DFT results

At the r2SCAN+rVV10 level, an O atom (bonded to C, and to 2 Ru of the surface) of intact adsorbed butanal on clean Ru(0001) (adsorbate coverage of 0.99 per nm²) shows a length of the O–C bond of 1.35 angstrom, a minimum adsorbate–substrate bond length d(O–Ru) of 2.12 angstrom, a d_max(O–Ru) to the surface of 2.28 angstrom and a height above the topmost non-hydrogen atom of the adsorbate-free surface of 1.8 angstrom. According to ωB97X-D3(BJ), the gas-phase reaction Mo(CO)5 + Si(NH2)4 → MoH(NHSi(NH2)3)(CO)5 (second reactant: a molecular model of an amino group; surface modeled: silicon nitride) has a Δ‡S at 298 K and 1 bar (singlet PES, referenced to separated reactants) of -160.4 J/(mol K) and a vibrational zero-point component of Δ‡H on the singlet PES referenced to the separated reactants of -11.1 kJ/mol. At the r²SCAN level, a Ga atom (bonded to 4 O; 3.15 Å from the defect) at interstitial H (charge -1; as a hydroxyl; nearest metals In at 2.6 Å, Ga at 2.8 Å, Ga at 2.8 Å, In at 2.9 Å and Ga at 3.0 Å) in amorphous In-Ga oxide (In:Ga = 3:1) (remark: such values missed their lab check; a learned potential made the glass; it may ionize in a larger cell; metals trap two of the electrons, and in HSE06 such forms are almost never as stable as charge +1) shows a quadrupole interaction constant C_Q of the ⁷¹Ga nucleus of 22.5 MHz and an EFG tensor asymmetry of 0.84. At the r2SCAN + Landauer transport level, interstitial O at the Σ11 (113)[1-10] symmetric tilt grain boundary in fluorite CoSi2 (boundary loaded with 1.07 solute atoms per nm²) (remark: this method missed its lab check on pure metals' clean boundaries; may not be converged) shows an additional specific resistance due to the solute of 0.15 fΩ m², a RA product of 2.14 fΩ m², an average electron reflection coefficient of 63.1 % and an area-normalized Landauer conductance of 0.2955 ×10¹⁵ S/m². At the optB88-vdW//rev-vdW-DF2 level, an adlayer of cod on Al/Ir-terminated IrAl(110) (1.79 nm² cell, cod: 1,5-cyclooctadiene) (remark: not checked against measurements) shows an adsorption energy per adsorbate averaged over the adlayer, 0.6 per square nanometre, negative if bound of -1.68 eV, an adsorption energy per adsorbate averaged over the adlayer, 1.1 per square nanometre, negative if bound of -1.56 eV, an adsorption energy per adsorbate averaged over the adlayer, 1.7 per square nanometre, negative if bound of -1.43 eV, an adsorption energy per adsorbate averaged over the adlayer, 2.2 per square nanometre, negative if bound of -1.38 eV, an adsorption energy per adsorbate averaged over the adlayer, 2.8 per square nanometre, negative if bound of -1.39 eV and an adsorption energy per adsorbate averaged over the adlayer, 3.4 per square nanometre, negative if bound of -1.15 eV. At the r2SCAN (VASP) level, substitutional Zr on the Si site at the (4,4) quadruple Shockley stacking fault on the (0001) plane in hexagonal silicon carbide (P63mc, hexagonal) (polytype 4H, Zhdanov numbers along the outward normal of the Si face, net charge 0) shows a relaxation volume Ω_rel in the bulk-like region distant from the fault of 10.8 Å^3. At the r²SCAN level, an O atom (bonded to 1 Ga and 2 Zn; 3.11 Å from the defect) at an O vacancy holding one H (charge -1; as H on metal; the missing O was bonded to 2 Ga and 2 Zn; nearest metals Ga at 1.8 Å, Zn at 2.6 Å, Zn at 2.8 Å, Zn at 3.3 Å and Zn at 3.4 Å) in a-GaZnO (Ga:Zn = 1:2) (remark: not checked against measurements; a learned potential made the glass; metals trap two of the electrons, and in HSE06 such forms are almost never as stable as charge +1; includes a lasting rearrangement of the glass; without the cell's charged background, about 0.2 eV higher per unit of positive charge; with the core hole its sign may differ) shows an initial-state O 1s core-level shift (CLS) from the mean O binding energy in the defect-free film of -0.54 eV and a defect-induced initial-state shift in the O 1s binding energy of the same atom of -0.05 eV. According to B2GP-PLYP-D3(BJ)//ωB97X-D3(BJ), the gas-phase reaction e + CH2FCHF2 → CHF2CH2 + F⁺ + 2e (parent molecule: 1,1,2-trifluoroethane) (remark: this method's mean absolute error is over its lab check's limit) has a thermochemical threshold at 0 K of 22.02 eV. At the r²SCAN level, a Ta_In center in indium(III) phosphide (charge state +2) shows an off-centre shift of tantalum relative to the lattice site of 0.01 angstrom. According to r2SCAN+SOC, L10 HgPd (at the r2SCAN equilibrium geometry) has a ballistic conductance per unit area across the (001) plane of 0.747 ×10¹⁵ S/m², a ballistic conductance per unit area across the (100) plane of 0.571 ×10¹⁵ S/m², a ballistic conductance per unit area across the (110) plane of 0.479 ×10¹⁵ S/m², a ballistic conductance per unit area across the (101) plane of 0.579 ×10¹⁵ S/m² and a ballistic conductance per unit area across the (111) plane of 0.565 ×10¹⁵ S/m². At the HSE06 level, a Fe_Ti center in rutile (titania) (charge 0, spin 2, about D2h symmetry, nucleus: Ti with 6 O at 1.93 to 1.99 Å, 2.9 Å from the atom with the most spin, mean of 2 alike) shows a site spin magnetisation (Voronoi-cell integration) of 0.011 electrons, an integrated s spin density inside the atomic PAW sphere of 0.002 electrons, an integrated p spin density inside the atomic PAW sphere of 0.001 electrons and a d-orbital spin population in the atom's PAW sphere of 0.009 electrons. According to r2SCAN-D4//ωB97X-D3(BJ), the formation of the CHF2CF2⁺/CF3⁻ ion pair in electron collisions with free CF3CF2CHF2 molecules (parent molecule: 1,1,1,2,2,3,3-heptafluoropropane) (remark: not checked against measurements) has a thermochemical threshold at 0 K of 11.11 eV. According to B3LYP-D4/C-PCM, the fifth transition state in the aqueous cleavage of the Si-O bond of SiF3-OSi(OH)3 (a cluster model of SiO2) by H3PO4 (3 further explicit waters, etchant at 1 mol/L, associative path; at this point: Si-O breaks) has a Si–O(leaving group) distance of 2.706 angstrom and a magnitude of the imaginary vibrational frequency of 45 cm-1. According to scalar-relativistic ωB97M-V, an isolated pair of neutral Ga and Ru atoms (lowest electronic state found, classical scattering by the repulsive part of the potential, by centre-of-mass energy) (remark: not checked against measurements) has a momentum-transfer cross section at 100 eV of 4.23 Å², a momentum-transfer cross section at 300 eV of 2.66 Å², a momentum-transfer cross section at 1000 eV of 1.45 Å² and a momentum-transfer cross section at 3000 eV of 0.791 Å². According to transition-state theory on ωB97M-V//r2SCAN+rVV10, Mo(C6H6)2 adsorbed on a full inhibitor layer of (dimethylamino)trimethylsilane (bound by SiMe3(NMe2) + H* → SiC3H9* + C2H7N; 2.8 per nm²) on OH-terminated amorphous SiO2 (4.1 OH nm⁻²) (cell footprint 1.45 nm², gas pressure set to 10 Pa) (remark: not checked against measurements; a structure isn't fully relaxed; one patch of a glass that a learned potential made; the slab has a lower form; with estimated vibrations) has a log10 θ_eq of the intact molecule at 250 °C, neglecting reactions of -6.4. At the r2SCAN+rVV10 on rescaled PBEsol geometries level, the B step (close-packed, with a triangular microfacet) on the (111) surface of NiSi2 (fluorite structure, unreconstructed, terrace ending in a whole Si-Ni-Si layer, one layer high, from the vicinal (110) surface with terraces 4.4 Å wide, lowest-energy edge termination in PBEsol at midway chemical potentials, whose least coordinated atom is Ni with 6 neighbours, stoichiometric) (remark: such dipoles came out smaller than the few measured ones) shows a dipole moment per step-edge period μ_step (positive for a work function decrease) of 0.003 D.